1. Na3HF2 (No. 12), -0.8% uniaxial strain along [100]: PET-OMAD-S (machine-learned potential) strain energy 0.180 meV/atom, uniaxial normal stress (compression negative) -0.565 GPa
2. In10SbP3As6 (P1), +1.5% shear strain between [001] and [100]: LDA strain energy 0.586 meV/atom, shear stress 0.490 GPa
3. ordered Si0.5Sn0.5 (No. 8), +4.5% shear strain between [100] and [010]: PW91 strain energy 5.491 meV/atom, shear stress 1.443 GPa
4. PbBi2Se4, nanosheet, +3% uniaxial strain in its plane, at right angles to a shortest lattice vector, other dimensions held: PET-OMAD-S (machine-learned potential) strain energy 3.831 meV/atom, uniaxial membrane stress (negative in compression) 1.919 N/m
5. 1T-HfSe2, +1.6% biaxial strain in the (0001) plane, other dimensions held: PET-OMAD-S+D3(BJ) (machine-learned potential) strain energy 4.791 meV/atom, mean in-plane normal stress in the tension-positive convention 2.095 GPa
6. NbSF2 (No. 123), -1.5% biaxial strain in the (001) plane: MS2 (remark: doubtful) strain energy 8.421 meV/atom
7. Ba2BiTaO6 (R-3), +1% biaxial strain in the (0001) plane: MACE-MPA-0 (machine-learned potential) strain energy 2.333 meV/atom, mean in-plane normal stress in the tension-positive convention 2.283 GPa
8. Ba3In2O6 (No. 139), +2.4% uniaxial strain along [001], other dimensions held: MACE-MPA-0 (machine-learned potential) strain energy 4.162 meV/atom, uniaxial normal stress (compression negative) 2.990 GPa